r²SCAN on HSE06 geometries gives Lu on Hf's site next to Ti on Hf's site in monoclinic HfO2 (space group P21/c) (charge +1, spin 1, about C1 symmetry, nucleus: O with 2 Hf at 2.13 to 2.21 Å and 1 Lu at 2.30 Å, 5.09 Å from the atom with the most spin) a nuclear quadrupole coupling constant of ¹⁷O of -11.1 MHz and a ∫(ρ↑ − ρ↓) dV over the atom's Voronoi cell of 0.650 electrons.

r2SCAN meta-GGA gives a Ga atom (bonded to 4 O; 2.65 Å from the defect) at interstitial H (charge -1; as a hydroxyl; nearest metals Ga at 2.3 Å, Ga at 2.7 Å, Ga at 2.7 Å, Ga at 2.7 Å and In at 2.8 Å) in amorphous In-Ga mixed oxide with a molar In-to-Ga ratio of 1:5 (remark: not checked against measurements; a learned potential made the glass; metals trap two of the electrons, and in HSE06 such forms are almost never as stable as charge +1; includes a lasting rearrangement of the glass; without the cell's charged background, about 0.2 eV higher per unit of positive charge; with the core hole its sign may differ) a Ga 1s binding energy shift in the initial-state approximation, relative to the Ga mean in the pristine film of -0.04 eV and an initial-state chemical shift of the Ga 1s XPS binding energy from the same atom's defect-free value of 0.07 eV.